| Compound | Space group | System | Functional | Median phonon MFP for thermal transport [nm] | Median phonon group velocity (heat-carrying modes) [km s⁻¹] | Median phonon scattering time for heat-carrying modes [ps] |
|---|---|---|---|---|---|---|
| B | Pnnm | at 600 K | r²SCAN | 46 | 8.9 | 4.3 |